DFT results

Within r²SCAN, an excess Al atom dissolved in porous OSG (SiCOH) at two methyl groups per three Si (in the 0 charge state, mean over the most stable site of each cell) (remark: this method missed its lab check; the glass is a bond-switching model) is found to have a distance from Al to its nearest atom of 1.68 Å. an antipolar Pbca ZrO2 (211) slab in vacuum (2 cation layers) (indexed with a = 10.1 Å, b = 5.3 Å, c = 5.1 Å, no adsorbates) was studied in r2SCAN+rVV10 (remark: not checked against measurements; it may have no barrier to the lower form; only metastable; the k-mesh can miss a band edge), where its ionisation energy (mean of both faces) equals 6.92 eV, its electron affinity (mean of both faces) equals 2.94 eV and its calculated band gap (counting any surface states) equals 4.0 eV. Within HSE, an O vacancy in an W(110)/amorphous HfO2/W(110) stack with 6.2 more O per nm² (in a-HfO2, 5.7 Å from the outermost atomic plane of the electrode at interface 1, coordinated by 4 Hf, 8.8×10¹³ cm⁻²) (remark: one site in one model; includes another atom's leaving its site) is found to have a number of Bader electrons that the electrode gains from the defect of 0.81 and a shortest distance across the vacancy, Hf-Hf of 3.64 Å. Sn substituting for one Nb atom at a depth of 4.6 Å in Nb(110) was studied in BEEF-vdW on rescaled rev-vdW-DF2 geometries (remark: the same calculation in rev-vdW-DF2 missed its lab check on pure metals), where its substitution energy (Sn taken from solid α-Sn, Nb returned to solid Nb) equals -0.59 eV.